- CuAuIn4 (space group P4/mmm): r2SCAN meta-GGA (remark: doubtful) energy of mixing from AuIn2 and CuIn2 in the Fm-3m structure -3.520 meV/atom